Computed values

formula & space group & method & remark & result \\
\hline
tin diselenide (SnSe$_{2}$) & Fd-3m, cubic & r2SCAN+rVV10 & - & single-crystal elastic constant C11 63.3 GPa; single-crystal elastic constant C12 28.5 GPa; single-crystal elastic constant C44 32.3 GPa \\
RbAgTe & Pmma, orthorhombic & r2SCAN+rVV10 & - & energy separation between the two highest valence bands 0.45 eV \\
Ba$_{2}$AlTiTe$_{5}$ & Cmc2$_{1}$, orthorhombic & r2SCAN+rVV10 & - & mean Bader atomic volume of barium 28.1 Å³; mean Bader atomic volume of aluminum 8.5 Å³; mean Bader atomic volume of titanium 12.8 Å³; mean Bader atomic volume of tellurium 45.0 Å³ \\
BaPt3In4 & P4/mmm & r2SCAN & metallic, and in good metals electrons carry most of the heat & ratio of bulk modulus to shear modulus 3.56; v$_{l}$ 3.44 km/s; shear sound velocity 1.56 km/s; mean sound speed 1.76 km/s; Θ$_{D}$ 183 K; minimum lattice thermal conductivity κ$_{min}$ 0.45 W m⁻¹ K⁻¹ \\
YZrNi2P2 & P63/mmc & r2SCAN & - & shear modulus of elasticity 87.0 GPa; Young modulus 220 GPa; Poisson's ratio (μ) 0.26; density ρ 6.32 g/cm³; inverse volume compressibility 153 GPa; universal anisotropy 0.08 \\
CsBiGeI6 & P312 & r2SCAN+rVV10 & - & ΔH$_{f}$ -0.69 eV per atom \\
YFeSb2 & P4/nmm & r2SCAN & - & V$_{zz}$(Y) -0.63 ×10²¹ V/m²; (V$_{xx}$ − V$_{yy}$)/V$_{zz}$ at the Y site 0.00 \\
Y$_{2}$Fe$_{2}$C$_{3}$ & C2/m, monoclinic & r2SCAN & - & plasma energy 1.41 eV; √⟨v_F²⟩ 1.57 ×10⁵ m/s; product of electrical resistivity ρ and carrier mean free path λ 42.9 ×10⁻¹⁶ Ω m²; lowest free-carrier plasma energy 1.23 eV; largest intraband plasma frequency 1.62 eV; ρλ along the most favorable axis 33.8 ×10⁻¹⁶ Ω m² \\
PaSnN & P4/nmm & r2SCAN & - & unscreened Drude ħω_p 3.10 eV; lowest of the three principal unscreened plasma energies 0.72 eV; energy of the lowest plasmon mode 14.99 eV; percentage of solar radiation absorbed by an opaque slab 47 %; luminous transmittance of a 10 nm thick film 20 %; hyperbolic bandwidth 0.18 eV \\
Mg2CuAgBi2 & Pm & r2SCAN & - & volume per atom 23.1 Å^3/atom \\
Mg6Ge2Si & Immm & r2SCAN & - & CBM effective mass 0.27 m₀ \\
KAgCoBr5 & C2/c & r2SCAN+U+rVV10 & - & volume per atom 30.1 Å^3/atom \\